vdW-DF3-opt2 gives TaNb3Se8 [R3m] an average volume per atom of 22 Å³ per atom.
WC predicts that CdGaAsS [R3m] has a direction-averaged hole mass m_h (harmonic mean) of 0.079 m0.
AM05 predicts that VCrBa2SO5 [#107] (with the lattice vectors of Ba2CrNbSO5) has a maximum atom-resolved spin moment of 2.757 μ_B.
r2SCAN gives Sc3Sb2Se [#164] a 300 K lattice-scattering resistivity in the basal plane of 28.37 μΩ·cm, a ρ_c (phonon-limited, 300 K) of 45.24 μΩ·cm, an electron-phonon coupling strength λ of 0.258 and a 300 K electron mean free path of 7.767 nm.